Computed values

## In3Ga2As3Sb2 (I-4m2)
PET-MAD-S 1.6 (machine-learned potential) results
incompressibility: 52 GPa

## rhombohedral FeLiC2O6 (R-3)
PBEsol+SOC results
remark: not the ground state
net spin moment: 0.5 Bohr magnetons per atom